First-principles data

ordered Si0.5Ge0.5 in Pmma, +1% biaxial strain in the (001) plane, other dimensions held
functional: HSE06@PBE
calculated lowest direct bandgap: 1.161 eV

BaTiO3 in C2221, +1.6% biaxial strain in the (001) plane
functional: DFT (PBEsol)
calculated band gap: 2.01 eV
expt.: unstrained BaTiO3 (perovskite): band gap = 3.4 eV (thermal gap (electron-hole ionisation enthalpy), extrapolated to 0 K)

Cd2SSe in P3m1, -4.5% biaxial strain in the (0001) plane, other dimensions held
functional: LAK
calculated lowest direct bandgap: 1.732 eV

intermetallic Fe6PtNi in P4/mmm
functional: SevenNet-0 (machine-learned potential)
remark: doubtful: it relaxed to a cell whose proportions differ from the given one's by over 8%
elastic constant C44: 96.24 GPa
Poisson's ratio (Voigt–Reuss–Hill average): 0.419
longitudinal wave velocity of the polycrystalline aggregate: 5.707 km s⁻¹
transverse wave speed c_T in a polycrystalline solid: 2.126 km s⁻¹
Debye temperature from elastic wave velocities: 311.4 K

MgMn2Se4 in Fd-3m, spins ferromagnetic
functional: DFT (LDA)
remark: doubtful
density of states within about 0.4 eV of the Fermi energy: 0.820 states/eV per atom
electron spin polarization in an energy window around E_F: -69.52 %

FeCoNi2B4 in Pmm2, Pmm2 order with 40% unlike pairs
functional: MACE-MPA-0 (machine-learned potential)
total energy with respect to the Pmm2 configuration with 60% unlike-atom pairs: -9.554 meV atom⁻¹

ordered PbSe0.5Te0.5 in P3m1
functional: DFT (PBE)
softest optical mode frequency at q = 0 (negative if unstable): 29.57 cm^-1

MoLiP2O8 in P21/c, -3% uniaxial strain along [100]
functional: DFT (PBE)
maximum first-shell O–neighbour separation r_max: 1.597 Å
mean strain normal to the load axis: 0.795 %